First-principles data

Compound & Case & Method & Remark & Base-10 logarithm of the reaction rate in s⁻¹ per unoccupied site, starting from the gaseous reactant at 1 Torr and 25 °C & Base-10 logarithm of the reaction rate in s⁻¹ per unoccupied site, starting from the gaseous reactant at 1 Torr and 250 °C & Base-10 logarithm of the reaction rate in s⁻¹ per unoccupied site, starting from the gaseous reactant at 1 Torr and 600 °C & log10 of the elementary-step rate constant in s⁻¹ from the adsorbed state at T = 25 °C & log10 of the elementary-step rate constant in s⁻¹ from the adsorbed state at T = 250 °C \\
\hline
Si(100)(2×1) with two F atoms per dimer (one on each Si) & etch step (*Si)2CF2 + HF(g) → (*Si)CHF2 + *SiF (HF breaking the C-Si back bond; once the site has reacted with 1 F2; C in place of the reacting Si atom), cell area 1.18 nm² & transition-state theory on HSE06-D3(BJ)//r2SCAN+rVV10 with a CCSD(T) cluster correction & r2SCAN+rVV10 missed its lab check on barriers & -32.7 & -17.4 & -9.1 & -26.4 & -9.8 \\